At the SevenNet-l3i5+D3(BJ) (machine-learned potential) level, ordered CaAgTeI0.5Cl0.5 (C2/m) (remark: doubtful: the cell and its end members may not have kept one structure) shows an E_mix (ref. CaAgTeI and CaAgTeCl, both R-3m) of 14.11 meV atom⁻¹.